a free-standing (111) film of 6 cation layers cut from polar orthorhombic (Pca21) ZrO2, polar axis c, with 1 × (OH⁻ added on the positive face and H⁺ added on the negative face), doped with 1 Al for Zr and 1 interstitial H per 46 Å² cell, dopants in the middle layers / PBEsol on r2SCAN+rVV10 geometries (remark: not checked against measurements) / Al doping energy ΔE with uptake of corundum Al2O3 and H2O and release of m-ZrO2: 0.894 eV per Al